Calculated properties

r2SCAN+rVV10 predicts that one Cd atom on a freestanding ML h-BN membrane with a double-vacancy (DV) defect (at the transition state for passing through) has an out-of-plane distance from the centre plane of the sheet of 0.21 Å, a net atomic charge of Cd from Bader analysis of 0.61 e, a Hirshfeld-partitioned spin magnetization on Cd of 0.00 Bohr magnetons, a total spin moment M_tot of 0 Bohr magnetons, a distance of closest approach between Cd and N atoms of 2.01 Å and a distance of closest approach between Cd and B atoms of 2.11 Å.

r2SCAN+rVV10//rev-vdW-DF2 predicts that the reaction Ru(Me-amd)(CO)2* → Ru(CO)2* + Me-amd* on Ru(10-11) (Me-amd: N,N'-dimethylacetamidinate) (remark: this method puts whole depositions too far uphill) has a reaction energy with each species adsorbed separately of -0.62 eV.

DFT-HSE06 predicts that an O vacancy (charge +1; the missing O was bonded to 1 In, 1 Ga and 1 Zn; nearest metals Ga at 1.9 Å, Zn at 2.3 Å, In at 2.6 Å, Zn at 3.0 Å and In at 3.5 Å) in non-crystalline In–Ga–Zn oxide with [In]:[Ga]:[Zn] = 4:2:3 (remark: not checked against measurements; a learned potential made the glass; it may ionize in a larger cell) has a relative energy referenced to the average of the two adjacent charge states (if positive, not stable at any Fermi level) of 0.24 eV.

r2SCAN+rVV10 gives a top In atom (originally bonded to 6 F) carrying 1 acac (the surface has 1 F fewer) on (01-12) InF3 (1.17 nm² cell) a Bader partial charge on the indium atom of 2.21 e, a Σq_Bader over the ligands of -0.61 e, an In atom outward displacement of -0.03 Å, a minimum In-surface bond length of 2.05 Å and a no. of In-surface bonds left of 5.